DFT results

Tl2Ba2Te3 in I213, cubic by r2SCAN+rVV10 -> net magnetic moment 0.00 μB per atom
Sc4Ru3In in P4/mmm, tetragonal by r²SCAN -> density 7.04 g/cm³, energy above competing phases 23 meV/atom, cohesive energy 5.28 eV/atom, states at Fermi level 0.53 per eV per atom
Fe2Au in P4/nmm, tetragonal by r²SCAN -> density 12.31 g/cm³, energy above competing phases 25 meV/atom, cohesive energy 4.23 eV/atom, states at Fermi level 0.57 per eV per atom
TaRh6In5 in P2/m, monoclinic, (001) slab by RPBE -> adsorption energy of H by RPBE -0.13 eV, adsorption energy of S by RPBE -0.70 eV, adsorption energy of H less that of S by RPBE 0.57 eV
TaPd3 in P63/mmc by r²SCAN -> net magnetic moment 0.00 μB per atom
Al4Nb3O14 in P-1, triclinic by HSE -> calculated least direct gap 4.08 eV
CaGe4O9 in P321, trigonal, (20-21) slab by r²SCAN -> surface energy 1.02 J/m²
CuAu2TaTe4 in I222, orthorhombic, interstitial hydrogen atom (H_i) by r2SCAN+rVV10, against HSE06's band edges -> defect's deepest level, from the nearer band edge 0.09 eV, defect's donor level, below the conduction-band bottom 0.52 eV, defect's acceptor level, above the valence-band top 0.09 eV, formation energy of interstitial H⁺ at the valence-band top 1.54 eV
HfSnS3 in Pnma, orthorhombic by HSE -> calculated band gap 1.32 eV
RhTaO4 in Pbcn, orthorhombic by HSEsol -> calculated band gap 2.16 eV
Mn2FeAl in Pmma, orthorhombic by r²SCAN -> net magnetic moment 0.00 μB per atom
BaSnSeS in P21/c, monoclinic, substitutional antimony impurity at the sulfur site (SbS) by the study of a defect (r2SCAN+rVV10, against HSE06's band edges, with one trapped carrier's self-interaction removed) -> defect's formation energy in mid-gap, under the growth that favours it 0.98 eV